Calculated properties

* In2Al2N3As (space group Pmm2, No. 25): optB88-vdW mean atomic volume 16.0 Å3/atom
* Ni3In (space group P6_3/mmc, No. 194): PET-OMat-S (machine-learned potential) mean atomic volume 13.0 Å3/atom
* AuGaTe2 (space group P1, No. 1), +1% biaxial strain parallel to (001): PET-OMat-S+D3(BJ) (machine-learned potential) mean atomic volume 28.5 Å3/atom
* TiAgCuSn (space group F-43m, No. 216): PET-OMat-S (machine-learned potential) mean atomic volume 17.3 Å3/atom
* Au2Cu (space group C2/m, No. 12): DFT-PBEsol mean atomic volume 15.2 Å3/atom
* PdPtIn2 (space group Fm-3m, No. 225): HSE12s mean atomic volume 17.5 Å3/atom
* Ta3VO10 (space group P1): PET-OMat-S+D3(BJ) (machine-learned potential) mean atomic volume 11.7 Å3/atom
* MgLu2O4 (space group Fd-3m, No. 227): DFT-r2SCAN mean atomic volume 13.5 Å3/atom